DFT results

## LaNaC₂O₆ (No. 26), lutetium substitutional on lanthanum (Lu(La)), 1 in 4
r²SCAN+rVV10 results
remark: doubtful: the cell isn't fully relaxed
calculated widest band gap in the vicinity of the Fermi level: 4.809 eV
calculated HOMO-LUMO gap: 4.809 eV

## MgCoCrS4 (Imma)
DFT-r2SCAN results
calculated widest band gap in the vicinity of the Fermi level: 1.047 eV
calculated HOMO-LUMO gap: 1.047 eV